DFT results

crystal & space group & case & theory & result \\
\hline
Na$_2$V$_2$PO$_8$SF$_3$ & F222 & - & r2SCAN+U & atomic volume 12.8 Å^3/atom \\
SnMn$_{22}$B$_6$ & Fm$\bar{3}$m & (110)-oriented surface & DFT-r2SCAN & surface formation energy 1.99 J/m^2 \\
LiNi2Pd9Te2 & P4/mmm & - & DFT-r2SCAN & G 47 GPa; Young's modulus E 127 GPa \\
Bi2Mg8Te5 & I-4m2 & (101) surface & r2SCAN+rVV10 & surface formation energy 0.49 J/m^2 \\
Mn4Ni2Cu2N & I4/mmm & (001) surface & DFT-r2SCAN & surface formation energy 1.50 J/m^2 \\
Zn$_3$RhSb$_3$ & Cmcm & - & r2SCAN+rVV10 & mass per unit volume 7.60 g/cc; signed distance to the hull of all other phases (positive above) 159 meV atom⁻¹; cohesive energy per atom 2.86 eV atom⁻¹; electronic DOS g(E$_F$) 0.35 per eV per atom \\
Cu$_3$Hf$_2$Li$_3$ & P4/mmm & - & DFT-r2SCAN & magnetic moment 0.14 μ_B/atom \\
Pd$_3$Fe$_2$ & Cmcm & - & DFT-r2SCAN & ΔH$_f$ -0.11 eV atom⁻¹ \\
MoGa$_2$Se$_6$ & P1 & - & r2SCAN+rVV10 & magnetic moment 0.00 μ_B/atom \\
BeV$_5$Nb$_2$SiB$_4$ & P4/mcc & (110)-oriented surface & DFT-r2SCAN & surface formation energy 3.19 J/m^2 \\
Be$_4$MgCaP$_4$ & P$\bar{3}$m1 & - & r2SCANh & theoretical smallest direct gap 2.41 eV; mass per unit volume 2.47 g/cc; signed distance to the hull of all other phases (positive above) 3 meV atom⁻¹ \\
SrV2O4Se2 & P-1 & - & DFT-r2SCAN & atomic volume 17.5 Å^3/atom \\